Calculated properties

* β-SiC, +2% (111) biaxial strain: EDIP (force field) strain energy 12.81 meV per atom, mean in-plane stress (negative in compression) 9.647 GPa